| Compound | Space group | System | Functional | Result | observed |
|---|---|---|---|---|---|
| titanium orthosilicate | Cmmm, no. 65 | - | PW91 | calculated minimum vertical band gap 1.114 eV | - |
| PtPd$_{4}$ | R-3m, no. 166 | -1% uniaxial strain along [0001] | PET-OMat-S (machine-learned potential) | ΔE vs. the undeformed cell 0.928 meV per atom; axial stress under uniaxial loading (tensile positive) -1.899 GPa | - |
| naquite (iron monosilicide) | - | +1% biaxial strain in the (111) plane | LDA | V/N 10.7 Å³ per atom | - |
| NiSc | Pm-3m | -3% biaxial strain in the (001) plane | r²SCAN | density ρ 5.690 g/cm^3; mean distance to the closest neighbouring atom 2.700 angstrom; shortest Sc–neighbor distance in the first coordination shell 2.700 angstrom; largest Sc–ligand distance in the first coordination shell 2.700 angstrom; perpendicular strain ε$_{⊥}$ along the (001) normal 2.791 % | - |
| ZrPtS$_{4}$ | P2/m, no. 10 | -4.5% uniaxial strain along [010] | PBE+D3(BJ) | largest Pt–ligand distance in the first coordination shell 2.446 angstrom; average lateral strain 1.361 % | - |
| VPtTe$_{4}$ | P2/m, no. 10 | at 8 GPa | PBE | calculated electronic band gap 0.00 eV | - |
| lanthanum yttrium oxide | P-3m1, no. 164 | - | HSE06 | calculated minimum vertical band gap 5.503 eV | - |
| hafnium silicate | P2, no. 3 | +4.5% shear strain between [001] and [010] | PBE | calculated electronic band gap 4.81 eV | unstrained HfSiO4 (amorphous): band gap 6.0 eV |